First-principles data

A Bi atom occupying a Si lattice site in orthorhombic disilicon dinitride oxide (Si2N2O) [Cmc21] (q = 0, S = 1/2, approximately C1 symmetry) was studied in PBEsol on HSE06 geometries, where its N↑ − N↓ summed over all Bi atoms equals 0.21 electrons, its N↑ − N↓ summed over all N atoms equals 0.47 electrons, its N↑ − N↓ summed over all O atoms equals 0.29 electrons and its N↑ − N↓ summed over all Si atoms equals 0.03 electrons.